DFT results

Compound & Case & Functional & Remark & N↑ − N↓ in the atom's Voronoi cell [electrons] & s-orbital spin population in the atom's PAW sphere [electrons] & p contribution to the site's PAW-sphere spin magnetisation [electrons] & d-projected spin magnetization within the atom's PAW sphere [electrons] \\
\hline
alpha-quartz silicon(IV) oxide & hydrogen-hafnium pair (H(i)–Hf(Si)), charge 0, spin 1/2, about C1 symmetry, nucleus: Si with 4 O at 1.60 to 1.62 Å, 3.7 Å from the atom with the most spin & HSE06 hybrid DFT & this charge is never the stable one & 0.003 & 0.001 & 0.001 & 0.001 \\